Simulation summary

vacant O site near the interface of orthorhombic-phase HfO₂(100) on amorphous SiO₂, 0.7 Å from interface 1, on the orthorhombic HfO₂ side by HISS (remark: one site in one model; a metastable level in HSE06; the defect moves or rebonds away from this site; the same calculation in HSE06 missed its lab check) => transition level above valence band of orthorhombic HfO2 (+2/+1) 6.31 eV